First-principles data

[r²SCAN+D4] Ga4Al4N7P in Cm, neutral Ga-on-Al antisite (site 4 of 4), 32-atom cell, from the pure elements (remark: doubtful: it includes the strain energy of another functional's geometry): formation energy = 1.84 eV
[r2SCAN meta-GGA] GaAl3In2N6 in Pm: cell volume per atom = 12.1 Å³/atom
[DFT (PBEsol)] PdFeNb2 (110) surface in P4/mmm, 7.9-Å-thick slab: surface energy γ = 2.36 J/m2
[r²SCAN+rVV10] CoSr3C3N3 in P63/m: enthalpy of formation = -0.78 eV/atom
[PBEsol+DMFT] nickel tetrafluoride in P-1: largest long-lived d-shell local moment in the paramagnetic state = 1.932 μ_B, max. d-shell μ_inst = 1.949 μ_B
[DFT-LDA] NiCuLaGe2 in P4/nmm (remark: doubtful: it includes the strain energy of another functional's geometry): enthalpy of formation = -0.68 eV/atom
[HSE06 hybrid DFT] FeRh2Al8, (001) film, about 11 Å thick (on the ordered crystal's own axes), with In for the outermost Al (remark: doubtful): net magnetic moment μ = 0.11 μ_B/atom
[HISS] Zn2Cd3SeTe4 (100) surface in Imm2, 8.8-Å-thick slab: electron affinity χ = 3.48 eV
[DFT-LDA] Cu3AsS4 in P-43m: electronic DOS in a window of about ±0.4 eV centered on the Fermi energy = 0.395 states/eV per atom
[r2SCAN meta-GGA] Cu3Ni8 in C2/m, neutral vacant copper site (next to 2 Cu and 10 Ni), 33-atom simulation cell, Ni-rich chemical potentials: formation energy = 1.67 eV
[r2SCAN meta-GGA] Ga3InBa2Ge4 in P-4m2, neutral vacant gallium site (5-fold site), 30-site supercell, all Δμ = 0 relative to the elemental phases: formation energy = 0.91 eV
[r2SCAN meta-GGA] LaYSeS in R3m, (11-20) surface, 16.1 Å film: workfunction = 2.42 eV
[MACE-MPA-0 (machine-learned potential)] Al4Co5Ti (101) surface in P4/mmm, 5.6-Å-thick slab: surface energy γ = 2.53 J/m2
[HSEsol] M'-type gadolinium tantalate, substitutional silicon on the oxygen site (4-fold site), 1 in every 16 substituted: calculated energy of the lowest unoccupied state relative to the highest occupied state = 1.650 eV, net μ_spin per cell = 28 μ_B, maximum atom-resolved spin moment = 6.942 μ_B
[r2SCAN meta-GGA] Pt4Co5 (100) surface in I4/mmm, 7.8-Å-thick slab: average nearest-neighbor distance ⟨d_NN⟩ = 2.449 Å, separation of the film's two opposite outermost atomic planes = 6.724 Å, minimum nearest-neighbour distance = 2.349 Å
[r2SCAN meta-GGA] NiCo2Fe13 in P4/mmm, substitutional palladium on the cobalt site (site 1 of 2), 1 in every 4 substituted: electronic DOS in a window of about ±0.4 eV centered on the Fermi energy = 0.504 states/eV per atom, near-E_F spin polarization = -47.29 %, net μ_spin per cell = 78.92 μ_B, maximum atom-resolved spin moment = 2.961 μ_B
[HSE06 hybrid DFT] ScRb2SbTe4 in P2/m: calculated bandgap energy = 1.66 eV
[MACE-MPA-0 (machine-learned potential)] Ag2SiSeTe2 (010) surface in Cmc21, 11.1-Å-thick slab: surface energy γ = 0.16 J/m2
[HSE06 hybrid DFT] AlGa4InP6 in C2, substitutional tin on the indium site, 1 in every 4 substituted: calculated largest eigenvalue gap in the neighborhood of the Fermi level = 2.222 eV, calculated energy of the lowest unoccupied state relative to the highest occupied state = 0.000 eV
[DFT-LDA] In3As2Sb in Cmc21, (110) surface, 8.6 Å film: ionization energy = 5.15 eV
[HISS] Ga3PAs2 in C2221, neutral As-on-P antisite, 24-atom cell: calculated largest eigenvalue gap in the neighborhood of the Fermi level = 2.177 eV, calculated energy of the lowest unoccupied state relative to the highest occupied state = 2.177 eV
[HSE06 hybrid DFT] CuScGe in P-62m, substitutional indium on the germanium site (next to 6 Cu and 3 Sc), 11.1% In doping: electronic DOS in a window of about ±0.4 eV centered on the Fermi energy = 0.188 states/eV per atom
[r²SCAN+rVV10] NiCo3Ir4Zr4Hf4 in P-43m (remark: not the ground state; doubtful: it includes the strain energy of another functional's geometry): mixing enthalpy with respect to F-43m HfZrIrCo and F-43m HfZrIrNi = 2.748 meV/atom
[r2SCAN meta-GGA] In2AlSi3C3N3 in P31m: B_0 = 190 GPa